Q: What does r2SCAN+rVV10 give for a 4-layer stack of H-MoTe2 in AbA BcB CbC AcA stacking (sites lettered from the bottom, anions in capitals) (remark: not checked against measurements)?
A: The contribution of layer 1 from the bottom to the conduction band minimum is 16 %, the contribution of layer 2 from the bottom to the conduction band minimum is 34 %, the contribution of layer 3 from the bottom to the conduction band minimum is 34 % and the contribution of layer 4 from the bottom to the conduction band minimum is 16 %.

Q: What does rev-vdW-DF2 with spin-orbit coupling give for a 4-layer stack of InSe in AbbA CaaC AccA CbbC stacking (sites lettered from the bottom, anions in capitals) (remark: not checked against measurements)?
A: The contribution of layer 1 from the bottom to the conduction band minimum is 24 %, the contribution of layer 2 from the bottom to the conduction band minimum is 26 %, the contribution of layer 3 from the bottom to the conduction band minimum is 26 % and the contribution of layer 4 from the bottom to the conduction band minimum is 24 %.

Q: What does r2SCAN+rVV10 give for a 4-layer stack of WS2 in AbA CaC AbA BcB stacking (sites lettered from the bottom, anions in capitals) (remark: not checked against measurements)?
A: The contribution of layer 1 from the bottom to the conduction band minimum is 16 %, the contribution of layer 2 from the bottom to the conduction band minimum is 47 %, the contribution of layer 3 from the bottom to the conduction band minimum is 30 % and the contribution of layer 4 from the bottom to the conduction band minimum is 8 %.

Q: What does HSE06 on r2SCAN+rVV10 geometries give for a 4-layer stack of BN in Ab Ca Ab Ba stacking (sites lettered from the bottom, anions in capitals) (remark: not checked against measurements)?
A: The contribution of layer 1 from the bottom to the conduction band minimum is 6 %, the contribution of layer 2 from the bottom to the conduction band minimum is 22 %, the contribution of layer 3 from the bottom to the conduction band minimum is 44 % and the contribution of layer 4 from the bottom to the conduction band minimum is 28 %.

Task: estimate the rev-vdW-DF2 with spin-orbit coupling result for a 4-layer stack of MoS2 in AbA BaB AbA BaB stacking (sites lettered from the bottom, anions in capitals) (remark: not checked against measurements).
Answer: contribution of layer 1 from the bottom to the conduction band minimum 14 %, contribution of layer 2 from the bottom to the conduction band minimum 36 %, contribution of layer 3 from the bottom to the conduction band minimum 36 % and contribution of layer 4 from the bottom to the conduction band minimum 14 %

Task: estimate the HSE06 on r2SCAN+rVV10 geometries result for MoSe$_2$ (4 layers, AbA/BaB/AcA/CaC polytype) (sites lettered from the bottom, anions in capitals) (remark: not checked against measurements).
Answer: contribution of layer 1 from the bottom to the conduction band minimum 21 %, contribution of layer 2 from the bottom to the conduction band minimum 42 %, contribution of layer 3 from the bottom to the conduction band minimum 28 % and contribution of layer 4 from the bottom to the conduction band minimum 10 %